Li8TiO6 [P63cm] by DFT (r2SCAN) -> nearest neighbours (Ti–O) 1.81 Å, nearest neighbours (Li–O) 1.93 Å